Calculated properties

## N2V2WZr (space group P4mm)
GAM results
average DOS within approximately ±0.4 eV of the Fermi level: 0.546 states/eV per atom

## Co4Ge4NbTi2 (space group Immm), +1.5% (010) biaxial strain
LAK results
average DOS within approximately ±0.4 eV of the Fermi level: 0.661 states/eV per atom

## Cd4La3CePd8 (space group R-3m)
PBEsol+SOC results
average DOS within approximately ±0.4 eV of the Fermi level: 1.084 states/eV per atom

## C20H16Br4FeS8Se8 (space group P-1)
SCAN+rVV10 results
average DOS within approximately ±0.4 eV of the Fermi level: 0.112 states/eV per atom
near-E_F spin polarization: -39.00 %
maximum local spin moment: 3.793 Bohr magnetons